Calculated properties

In the lab, Si0.5Ge0.5 (alloy, amorphous) shows an optical gap of 1.45 eV (film, hydrogenated a-Si,Ge:H, about 50 at.% Ge, glow discharge, Tauc plot). When ordered Si₀.₅Ge₀.₅ (space group C2/c, monoclinic) is calculated with DFT-LDA, the calculated widest band gap in the vicinity of the Fermi level is 0.518 eV and the calculated highest occupied to lowest unoccupied eigenvalue gap is 0.518 eV.
When ordered HfS₁.₅Se₀.₅ (space group Cm, monoclinic) is calculated with r²SCAN+D3(BJ), the average spacing between neighboring layers is 5.987 Å.
We ran r²SCAN on Ta substituting for W in WMoS2Se2 (space group P-6m2) (1 in 4) (remark: doubtful: it includes the strain energy of another functional's geometry) and found that its substitution energy is -0.6 eV.
When Br_Se (site 2 of 4) in WHf₃Se₈ (space group Pmm2, orthorhombic) (1-in-16 replacement) is calculated with r²SCAN+D3(BJ), the density of states N(E) averaged over approximately EF ± 0.4 eV is 0.465 states/eV per atom.